First-principles data

HSE06 on r2SCAN geometries predicts that an O atom (bonded to 2 In and 1 Zn; 2.74 Å from the defect) at an O vacancy holding one H (charge +1; as H on metal; the missing O was bonded to 2 In and 2 Zn; nearest metals Zn at 1.9 Å, In at 2.1 Å, Zn at 2.6 Å, In at 3.0 Å and In at 3.6 Å) in amorphous InZnO_x (In/Zn = 1/1) (remark: such values missed their lab check; a learned potential made the glass) has a quadrupole coupling C_Q of ¹⁷O of 3.54 MHz.
r2SCAN with semicore states predicts that an O atom (bonded to 1 Ga and 3 Zn at 1.82 to 2.13 Å) in amorphous Ga-Zn oxide (Ga:Zn = 1:1) (defect-free, quenched sample 6) (remark: such values missed their lab check; a learned potential made the glass) has a quadrupole coupling C_Q of ¹⁷O of 3.12 MHz.
DFT (r2SCAN) predicts that an O atom (bonded to 3 In and 1 Ga; 3.97 Å from the defect) at interstitial H (charge +1; as a hydroxyl; nearest metals In at 2.7 Å, In at 2.7 Å, In at 2.8 Å, In at 2.9 Å and In at 3.0 Å) in amorphous InGaO_x (In/Ga = 3/1) (remark: such values missed their lab check; a learned potential made the glass; includes a lasting rearrangement of the glass; the sign means little, as η is near 1) has a quadrupole coupling C_Q of ¹⁷O of 2.08 MHz and a field-gradient asymmetry η of 0.98.
r2SCAN with semicore states predicts that an O atom (bonded to 4 Zn at 1.93 to 2.03 Å) in amorphous GaZnO_x (Ga/Zn = 1/5) (quenched structure 4, no defects) (remark: such values missed their lab check; a learned potential made the glass; the sign means little, as η is near 1) has a quadrupole coupling C_Q of ¹⁷O of 1.83 MHz.
DFT (r2SCAN) predicts that an O atom (neighbours Ga at 1.87 Å (which has 4 O), Ga at 1.98 Å (4 O), Zn at 2.05 Å (3 O), In at 2.18 Å (5 O); 2.54 Å from the defect) at an O vacancy (charge 0; the missing O was bonded to 2 In, 1 Ga and 1 Zn; nearest metals Zn at 1.7 Å, Ga at 1.7 Å, In at 2.4 Å, In at 2.4 Å and Ga at 3.3 Å) in amorphous InGaZnO_x (In/Ga/Zn molar ratio 4/1/1) (remark: such values missed their lab check; a learned potential made the glass) has a quadrupole coupling C_Q of ¹⁷O of 2.14 MHz and a field-gradient asymmetry η of 0.55.
DFT (r2SCAN) predicts that an O atom (bonded to 4 In; 3.90 Å from the defect) at an O vacancy (charge +2; the missing O was bonded to 4 In; nearest metals In at 2.3 Å, In at 2.7 Å, In at 2.7 Å, In at 2.8 Å and In at 3.4 Å) in amorphous InZnO_x (In/Zn = 5/1) (remark: such values missed their lab check; a learned potential made the glass) has a quadrupole coupling C_Q of ¹⁷O of -2.95 MHz and a field-gradient asymmetry η of 0.14.
HSE06 on r2SCAN geometries predicts that an O atom (bonded to 2 In and 1 Zn; to 2 In and 2 Zn without the defect; 3.19 Å from the defect) at an O vacancy (charge +2; the missing O was bonded to 2 In and 2 Zn; nearest metals Zn at 2.1 Å, In at 2.2 Å, In at 2.4 Å, Zn at 3.1 Å and In at 3.8 Å) in amorphous In-Ga-Zn oxide (In:Ga:Zn = 3:1:1) (remark: such values missed their lab check; a learned potential made the glass) has a quadrupole coupling C_Q of ¹⁷O of 4.44 MHz.
LAK on r2SCAN geometries predicts that an O atom (bonded to 3 Ga at 1.85 to 1.89 Å) (the 2nd highest in coupling of 4 such) in amorphous GaZnO_x (Ga/Zn = 5/1) (quenched structure 8, no defects) (remark: such values missed their lab check; a learned potential made the glass) has a quadrupole coupling C_Q of ¹⁷O of 5.35 MHz.
HSE06 on r2SCAN geometries gives an O atom (bonded to 1 Ga and 3 Zn; 2.92 Å from the defect) at an O vacancy holding one H (charge -1; as H on metal; the missing O was bonded to 2 Ga and 1 Zn; nearest metals Zn at 1.8 Å, Ga at 1.9 Å, Ga at 2.1 Å, Zn at 2.7 Å and Ga at 3.4 Å) in amorphous Ga-Zn oxide (Ga:Zn = 1:2) (remark: such values missed their lab check; a learned potential made the glass; metals trap two of the electrons, and in HSE06 such forms are almost never as stable as charge +1) a quadrupole coupling C_Q of ¹⁷O of -1.59 MHz.
DFT (r2SCAN) gives an O atom (bonded to 3 In and 1 Ga; 3.37 Å from the defect) at an O vacancy (charge +2; the missing O was bonded to 3 In; nearest metals In at 2.2 Å, In at 2.3 Å, In at 2.5 Å, In at 3.4 Å and In at 3.4 Å) in amorphous InGaO_x (In/Ga = 2/1) (remark: such values missed their lab check; a learned potential made the glass) a quadrupole coupling C_Q of ¹⁷O of -3.61 MHz and a field-gradient asymmetry η of 0.19.
HSE06 on r2SCAN geometries gives an O atom (bonded to 2 In, 1 Ga and 1 Zn; 3.38 Å from the defect) at an O vacancy holding one H (charge -1; as H on metal; the missing O was bonded to 1 In, 1 Ga and 1 Zn; nearest metals Ga at 1.5 Å, In at 1.8 Å, Zn at 2.1 Å, In at 3.6 Å and In at 3.6 Å) in amorphous InGaZnO_x (In/Ga/Zn molar ratio 2/1/1) (remark: such values missed their lab check; a learned potential made the glass; it may ionize in a larger cell; metals trap two of the electrons, and in HSE06 such forms are almost never as stable as charge +1) a quadrupole coupling C_Q of ¹⁷O of 1.55 MHz.
HSE06 on r2SCAN geometries gives an O atom (bonded to 3 Ga; 3.94 Å from the defect) at an O vacancy (charge +2; the missing O was bonded to 3 Ga; nearest metals Ga at 2.0 Å, Ga at 2.1 Å, Ga at 2.2 Å, In at 3.2 Å and Ga at 3.7 Å) in amorphous InGaO_x (In/Ga = 1/2) (remark: such values missed their lab check; a learned potential made the glass; includes a lasting rearrangement of the glass) a quadrupole coupling C_Q of ¹⁷O of 5.32 MHz.